Simulation summary

## Co4 Fe7 Ni3 (space group P4/mmm)
DFT-PBE results
heat of formation: -0.01 eV/atom

## In2 Ni1 Sn1 (space group P4/mmm)
DFT-PBE results
heat of formation: 0.03 eV/atom

## ordered Sn0.5Ge0.5S (space group Cmc21)
rev-vdW-DF2 results
heat of formation: -0.46 eV/atom

## Bi2 Ru1 (space group Pnnm)
rVV10 results
remark: doubtful: it includes the strain energy of another functional's geometry
heat of formation: 0.17 eV/atom

## Zn8S5Se3 (space group P3m1)
DFT-PBEsol results
heat of formation: -0.76 eV/atom

## MnGeS2 (space group Pmmm)
PET-OMat-S (machine-learned potential) results
heat of formation: -0.34 eV/atom

## Sb8 Te9 (space group R-3m)
r2SCAN+D3(BJ) results
remark: doubtful: it includes the strain energy of another functional's geometry
heat of formation: -0.11 eV/atom

## C2 Nb1 Si1 (space group P3m1), P3m1 atomic arrangement with 38% mixed pairs
BLYP results
remark: doubtful: it includes the strain energy of another functional's geometry
heat of formation: -0.04 eV/atom